DFT results

Ga on In's site near the interface of amorphous HfO2 on amorphous In2O3, 3.1 Å into the amorphous In2O3 from interface 1 by TASK (remark: one site in one model; shallow levels aren't counted) → most stable defect charge state with the Fermi energy at the amorphous In2O3 valence-band edge 2 e, stable charge state at the CBM of amorphous In2O3 0.00 e